Simulation summary

Neutral interstitial Cu in InGa₃As₃Sb [Amm2] (32-atom cell) was studied in r2SCAN, where its maximum host-atom displacement Δr_max equals 0.088 Å. A neutral Bi interstitial in Sc5SbBi4 [Immm] (30-atom cell) was studied in r2SCAN, where its maximum host-atom displacement Δr_max equals 1.385 Å. Neutral interstitial O in Sc₂Ru₃Ni [R-3m] (24-atom cell) was studied in r2SCAN, where its maximum host-atom displacement Δr_max equals 0.212 Å. Within r2SCAN+D3(BJ), the neutral Te self-interstitial in Cu₂Te [C2/m] (24-atom cell) is found to have a maximum host-atom displacement Δr_max of 2.286 Å.